| Formula | Symmetry | Method | Remark | Mixing energy relative to FrPtF6 and FrPtCl6 in the R-3m structure [meV per atom] |
|---|---|---|---|---|
| FrPtCl5F | Cm | DFT-PBEsol | doubtful: the cell and its end members may not have kept one structure | -4.485 |